Simulation summary

| Compound | Space group | Case | experimental value | Theory | Result |
|---|---|---|---|---|---|
| Au2Mn | I4/mmm | - | ordered moment = 3.04 μB (tetragonal, for Mn, 290 K) | OFR2 | density of states N(E) averaged over approximately EF ± 0.2 eV 0.302 states/eV per atom; mean Fermi speed 8.536 10⁵ m/s; spin polarization ratio near the Fermi energy 0.47 %; largest local spin magnetic moment μ_spin 3.926 μ_B |
| TiGe | Cmmm | on the lattice of TiSi | - | MS2 | density of states N(E) averaged over approximately EF ± 0.2 eV 0.482 states/eV per atom |
| Ca2Ni4AgSb3 | P-4m2 | - | - | GGA-PBEsol | density of states N(E) averaged over approximately EF ± 0.2 eV 0.522 states/eV per atom |
| FeZnPb2O6 | R3 | - | - | TASK | density of states N(E) averaged over approximately EF ± 0.2 eV 0.180 states/eV per atom; spin polarization ratio near the Fermi energy -84.60 %; largest local spin magnetic moment μ_spin 4.146 μ_B |